First-principles data

## Ga1 In1 Ni4 Zr2 (space group P3̄m1, No. 164)
r2SCAN results
near-Fermi-level density of states (DOS, window half-width ≈ 0.2 eV): 0.606 states/eV per atom

## Ni1 Ru1 Sc2 (space group P4/mmm, No. 123)
HSE06 results
near-Fermi-level density of states (DOS, window half-width ≈ 0.2 eV): 0.306 states/eV per atom